Simulation summary

Q: What does LAK give for half-Heusler MnNiSb?
A: The E_f is -0.32 eV/atom.

Task: estimate the PBE+D3 result for AlB2-type chromium diboride.
Answer: E_f -0.40 eV/atom
As measured, it has a formation enthalpy of -31 kcal/mol (C32, hexagonal).